Calculations on Ir<sub>8</sub>Te<sub>9</sub>S<sub>3</sub> (space group P1) with DFT (r2SCAN) yield an energy of mixing from Ir2S3 and Ir2Te3 in the Pbcn structure of 93.20 meV/atom.